DFT results

Compound & Space group & System & Functional & Remark & Quadrupole coupling constant eQV_zz/h for titanium-47 [MHz] \\
\hline
rutile TiO2 & P42/mnm & Ru on Ti's site, charge 0, spin 1, about D2h symmetry, nucleus: Ti with 6 O at 1.91 to 1.99 Å, 2.93 Å from the atom with the most spin, mean of 2 alike & PBEsol on HSE06 geometries & not checked against measurements; the sign means little, as η is near 1 & -12.1 \\
HfSiO4 & I41/amd & F on O's site next to Ti on Hf's site, charge 0, spin 1/2, about Cs symmetry, nucleus: Ti with 7 O at 2.01 to 2.33 Å, part of the defect and with the most spin & DD-PBE0 on HSE06 geometries & not checked against measurements; the sign means little, as η is near 1 & -38.7 \\